Simulation summary

We ran DFT (r2SCAN) on Al2 Co1 Fe4 (R3̄m) (elements: metals) and found that its formation energy of the most stable exchange antisite pair is -0.44 eV.
We ran DFT (r2SCAN) on Mg2IrAl3 (P63/mmc) and found that its formation energy of the most stable exchange antisite pair is 0.62 eV.
When SbAsTe3 (C2/m) is calculated with r2SCAN+rVV10, the formation energy of the most stable exchange antisite pair is -0.07 eV.
When Mg1 Rh1 Sb1 (F4̄3m) is calculated with DFT (r2SCAN), the formation energy of the most stable exchange antisite pair is 0.99 eV.
We ran DFT (r2SCAN) on defect chalcopyrite cadmium gallium telluride (I4̄) and found that its formation energy of the most stable exchange antisite pair is 0.38 eV.
We ran DFT (r2SCAN) on Al1 Fe1 Hf1 (Amm2) and found that its formation energy of the most stable exchange antisite pair is 0.01 eV.
We ran DFT (r2SCAN) on Mn₃ZnN antiperovskite and found that its formation energy of the most stable exchange antisite pair is 1.53 eV.
We ran r2SCAN+rVV10 on Bi1 Lu3 Se2 (P3̄m1) and found that its formation energy of the most stable exchange antisite pair is 4.92 eV.
When Fe3 Ga2 (R3̄m) is calculated with DFT (r2SCAN), the formation energy of the most stable exchange antisite pair is 1.08 eV.
We ran r2SCAN+rVV10 on Sn3 Te4 (R3̄m) and found that its formation energy of the most stable exchange antisite pair is 1.15 eV.
When CuAu-ordered copper aluminum diselenide (elements: metals) is calculated with DFT (r2SCAN), the formation energy of the most stable exchange antisite pair is 1.03 eV.
When Ge1 Ta2 (Pnma) is calculated with DFT (r2SCAN), the formation energy of the most stable exchange antisite pair is 4.39 eV.
We ran DFT (r2SCAN) on MnAl2Si (P21/c) (elements: metals) and found that its formation energy of the most stable exchange antisite pair is 0.33 eV.
We ran DFT (r2SCAN) on BiInTeO6 (P321) (elements: metals) and found that its formation energy of the most stable exchange antisite pair is 0.41 eV.
When Mn2 Rh1 Te6 (P3̄1m) is calculated with DFT (r2SCAN), the formation energy of the most stable exchange antisite pair is 0.01 eV.
We ran r2SCAN+rVV10 on Hg2BeTe3 (Cc) (elements: metals) and found that its formation energy of the most stable exchange antisite pair is 0.24 eV.